Zr3InN (Pmmm) / r²SCAN / average QTAIM atomic volume of Zr: 17.5 Å³ / average QTAIM atomic volume of In: 29.2 Å³ / average QTAIM atomic volume of N: 12.1 Å³
cubic RhIrP (F-43m) / r²SCAN / interband part of Im ε(ω) at a photon energy of 0.5 eV: 22 / interband part of Im ε(ω) at a photon energy of 0.75 eV: 14 / interband part of Im ε(ω) at a photon energy of 1 eV: 11 / interband part of Im ε(ω) at a photon energy of 1.25 eV: 8.8 / interband part of Im ε(ω) at a photon energy of 1.5 eV: 8.9 / interband part of Im ε(ω) at a photon energy of 2 eV: 13